Calculated properties

transition-state theory on ωB97M(2)//PBE0-D3(BJ) gives the gas-phase reaction In(nPr)Cl2 → InHCl2 + propene (remark: not checked against measurements) a log10 of the high-pressure-limit rate constant in s⁻¹ at 200 °C of -8.6, a log10 of the high-pressure-limit rate constant in s⁻¹ at 300 °C of -4.8 and a log10 of the high-pressure-limit rate constant in s⁻¹ at 400 °C of -2.1.
transition-state theory on PBE0-D3(BJ) gives the gas-phase reaction TeH(OtBu) → TeH(OH) + Me2C=CH2 (remark: not checked against measurements) a log10 of the high-pressure-limit rate constant in s⁻¹ at 200 °C of -9.4, a log10 of the high-pressure-limit rate constant in s⁻¹ at 300 °C of -5.3 and a log10 of the high-pressure-limit rate constant in s⁻¹ at 400 °C of -2.5.